Simulation summary

* tetragonal TiV5Sb2 (space group P-4m2), neutral vanadium vacancy (site 1 of 2), supercell size: 32 atoms: DFT (LDA) electronic DOS in a window of about ±0.4 eV centered on the Fermi energy 1.142 states/eV per atom
* orthorhombic Mn6Co5Pt (space group Immm): DFT-PBEsol electronic DOS in a window of about ±0.4 eV centered on the Fermi energy 0.787 states/eV per atom, spin polarisation of the electronic states near the Fermi level 71.94 %, Hill shear modulus 106.2 GPa, isotropic Young's modulus in the Voigt–Reuss–Hill (VRH) scheme 273.8 GPa, maximum site-projected spin moment 2.972 μ_B, Hill-averaged Poisson ratio 0.289
* tetragonal Y4AgZn (space group P4/mmm), neutral yttrium vacancy (next to 4 Zn), supercell size: 24 atoms: r2SCAN+SOC electronic DOS in a window of about ±0.4 eV centered on the Fermi energy 1.066 states/eV per atom
* monoclinic AgIn4Bi (space group Pm), substitutional lead impurity at the indium site (site 3 of 4), 25% Pb doping: LDA (VWN) electronic DOS in a window of about ±0.4 eV centered on the Fermi energy 0.442 states/eV per atom
* Au4Cu (space group I4/mmm), neutral Au-on-Cu antisite, 25-atom cell: vdW-DF3-opt1 (remark: doubtful) electronic DOS in a window of about ±0.4 eV centered on the Fermi energy 0.263 states/eV per atom
* orthorhombic Ni3Cu3Sn2 (space group Pmmm), substitutional gold impurity at the copper site (next to 2 Cu, 6 Ni and 4 Sn), 1 in every 12 substituted: DFT-HSE06 electronic DOS in a window of about ±0.4 eV centered on the Fermi energy 0.356 states/eV per atom
* orthorhombic CaPd3Si2 (space group Imm2), substitutional aluminum impurity at the silicon site (site 2 of 2), 1 in every 12 substituted: DFT-r2SCAN electronic DOS in a window of about ±0.4 eV centered on the Fermi energy 0.339 states/eV per atom
* cubic YMnCo4 (space group F-43m), neutral yttrium-on-manganese antisite defect, supercell size: 24 atoms: DFT-PBEsol electronic DOS in a window of about ±0.4 eV centered on the Fermi energy 1.125 states/eV per atom, spin polarisation of the electronic states near the Fermi level -50.90 %, net spin magnetisation per cell 30.37 μ_B, maximum site-projected spin moment 3.656 μ_B
* CuGeAsTe (space group R3m), Si substituting for As, 1 in 7: r2SCAN+SOC electronic DOS in a window of about ±0.4 eV centered on the Fermi energy 0.245 states/eV per atom
* trigonal TiSi2 (space group P3212), substitutional bismuth impurity at the silicon site, 1 in every 18 substituted: DFT-PBEsol electronic DOS in a window of about ±0.4 eV centered on the Fermi energy 0.397 states/eV per atom
* trigonal Zr5Te6 (space group P-3m1), substitutional sulfur impurity at the tellurium site (site 3 of 3), 1 in every 18 substituted: DFT-PBEsol electronic DOS in a window of about ±0.4 eV centered on the Fermi energy 0.584 states/eV per atom
* monoclinic Ca5In2 (space group C2/c), substitutional zinc impurity at the indium site, 1 in every 8 substituted: DFT-r2SCAN electronic DOS in a window of about ±0.4 eV centered on the Fermi energy 0.617 states/eV per atom
* triclinic WAl4 (space group P1), substitutional iron impurity at the aluminum site (site 5 of 7), 1 in every 24 substituted: AM05 electronic DOS in a window of about ±0.4 eV centered on the Fermi energy 0.394 states/eV per atom, spin polarisation of the electronic states near the Fermi level -5.39 %, net spin magnetisation per cell 2.853 μ_B, maximum site-projected spin moment 2.311 μ_B
* tetragonal Ta6VRu (space group I4/mmm), substitutional tungsten impurity at the vanadium site, 1 in every 4 substituted: DFT-PBEsol electronic DOS in a window of about ±0.4 eV centered on the Fermi energy 0.881 states/eV per atom
* trigonal Pd2In3 (space group P-3m1), substitutional rhenium impurity at the palladium site, 1 in every 12 substituted: DFT-HSE06 (remark: doubtful) electronic DOS in a window of about ±0.4 eV centered on the Fermi energy 0.283 states/eV per atom
* trigonal HfZrSe2Te2 (space group P3m1): optB88-vdW (remark: doubtful) electronic DOS in a window of about ±0.4 eV centered on the Fermi energy 0.285 states/eV per atom